Calculated properties

Crystal	Symmetry	Case	Theory	Remark	Result
diamond cubic Si	Fd-3m	Sn on Si's site next to Zn on Si's site, charge -1, spin 1/2, about C3v symmetry, nucleus: Si with 4 Si at 2.35 to 2.36 Å, 5.89 Å from the atom with the most spin, mean of 3 alike	DD-PBE0 on HSE06 geometries	-	net spin on the atom (in its Voronoi cell) 0.030 electrons
monoclinic HfO$_2$	P2$_1$/c, No. 14	(O$_{i}$ + O$_{i}$) complex, charge +1, spin 1/2, about C1 symmetry, nucleus: Hf with 8 O at 2.04 to 2.82 Å, 2.82 Å from the atom with the most spin	PBEsol on HSE06 geometries	-	net spin on the atom (in its Voronoi cell) 0.003 electrons
4H-SiC	-	(Vac$_{C}$ + O$_{C}$) complex, 4H polytype, charge +1, spin 1/2, on the hexagonal site of C and the quasi-cubic site of C, about Cs symmetry, nucleus: Si with 3 C at 1.87 to 1.91 Å and 1 Si at 2.62 Å, with the most spin, mean of 2 alike	HSE06	-	net spin on the atom (in its Voronoi cell) 0.229 electrons; net s spin on the atom (in its PAW sphere) 0.025 electrons; net p spin on the atom (in its PAW sphere) 0.088 electrons; net d spin on the atom (in its PAW sphere) 0.006 electrons
β-Si$_3$N$_4$	P6$_3$/m, No. 176	(P$_{Si}$ + B$_{Si}$) complex, charge -1, spin 1/2, about C1 symmetry, nucleus: Si with 4 N at 1.75 to 1.79 Å, 2.52 Å from the atom with the most spin	DD-PBE0 on HSE06 geometries	this charge is never the stable one	net spin on the atom (in its Voronoi cell) 0.130 electrons
zincblende GaP	F-43m, No. 216	Vac$_{P}$, charge -2, spin 1/2, about C2 symmetry, nucleus: Ga with 3 P at 2.41 to 2.57 Å and 1 Ga at 2.84 Å, with the most spin, mean of 2 alike	DD-PBE0 on HSE06 geometries	this charge is never the stable one	net spin on the atom (in its Voronoi cell) 0.151 electrons
α-quartz SiO2	P3221	Zr on Si's site next to a vacancy of Si, charge -1, spin 1/2, about C1 symmetry, nucleus: Si with 4 O at 1.61 to 1.62 Å, 4.15 Å from the atom with the most spin	DD-PBE0 on HSE06 geometries	-	net spin on the atom (in its Voronoi cell) 0.000 electrons
InGaZnO$_4$	P2/m, No. 10	Ag$_{Ga}$, Ga and Zn ordered in rows, charge +1, spin 1/2, about Cs symmetry, nucleus: Ag with 5 O at 1.97 to 2.25 Å, part of the defect, 2.25 Å from the atom with the most spin	HSE06	-	net spin on the atom (in its Voronoi cell) 0.132 electrons; net s spin on the atom (in its PAW sphere) -0.004 electrons; net p spin on the atom (in its PAW sphere) 0.003 electrons; net d spin on the atom (in its PAW sphere) 0.130 electrons; net f spin on the atom (in its PAW sphere) 0.001 electrons